With G0W0@ωB97X-D3(BJ)//ωB97X-D3(BJ), we obtain for gaseous MoO2(NH2)(iPr-amd) (name: amido(N,N'-diisopropylacetamidinato)dioxomolybdenum) (remark: not checked against measurements) a binding energy of occupied level 1, counted from the highest, with levels of like energy grouped of 8.2 eV, a binding energy of occupied level 2, counted from the highest, with levels of like energy grouped of 9.1 eV, a binding energy of occupied level 3, counted from the highest, with levels of like energy grouped of 10.3 eV, a binding energy of occupied level 4, counted from the highest, with levels of like energy grouped of 10.5 eV, a binding energy of occupied level 5, counted from the highest, with levels of like energy grouped of 10.7 eV and a binding energy of occupied level 6, counted from the highest, with levels of like energy grouped of 11.4 eV.